Task: estimate the hybrid DFT (HSE06) result for carbon replacing oxygen paired with hafnium replacing zirconium (CO–HfZr) in monoclinic zirconia in P2₁/c (charge -1, spin 1/2, on the O site with 4 Zr at a mean 2.21 Å, about C1 symmetry, nucleus: O with 1 Hf at 2.15 Å and 3 Zr at 2.19 to 2.26 Å, 2.69 Å from the atom with the most spin) (remark: this charge is never the stable one).
Answer: isotropic ¹⁷O hyperfine coupling a -9.08 MHz, axial ¹⁷O hyperfine coupling b (A∥ = a + 2b) -4.94 MHz, quadrupole coupling eQVzz/h of ¹⁷O -0.69 MHz, field-gradient asymmetry η 0.54, net spin on the atom (in its Voronoi cell) 0.031 electrons and net s spin on the atom (in its PAW sphere) 0.001 electrons

Task: estimate the hybrid DFT (HSE06) result for Hf on Al's site next to Hf on Al's site in α-Al2O3 in R-3c (charge -1, spin 1/2, about Ci symmetry, nucleus: O with 3 Al at 1.83 to 2.11 Å and 1 Hf at 2.13 Å, 2.13 Å from the atom with the most spin, mean of 2 alike).
Answer: net p spin on the atom (in its PAW sphere) 0.013 electrons

Task: estimate the harmonic transition-state theory on RPBE//rev-vdW-DF2 result for the reaction Co(EtCp)2* → Co(EtCp)* + (EtCp)* on Co/Si-terminated CoSi2(110) (remark: DFT didn't follow the whole path).
Answer: log10 of the forward rate constant in s⁻¹ (200 °C) -10.6, log10 of the forward rate constant in s⁻¹ (300 °C) -6.5, log10 of the forward rate constant in s⁻¹ (400 °C) -3.6, log10 of the backward rate constant in s⁻¹ (300 °C, per site at unit coverages) -15.3 and log10 of the reaction probability per collision from the gas (300 °C) -22.4

Task: estimate the hybrid DFT (HSE06) result for P on Mg's site in Mg3CdTe4 in P-43m (an ordered alloy).
Answer: emission width at 300 K (hole capture at charge 0) 0.50 eV